| compound | space group | method | result |
|---|---|---|---|
| Pb4SeBr6 | Cm, #8 | r²SCAN+rVV10 | mean atomic volume 31 Å³ per atom |
| La3Ir4Zn4 | I-43m | PBE | ρ_calc 10.29 g/cc; energy above the convex hull of competing phases 113 meV/atom; crystal binding energy relative to isolated atoms 4.67 eV/atom; Fermi-level density of states 0.99 per eV per atom |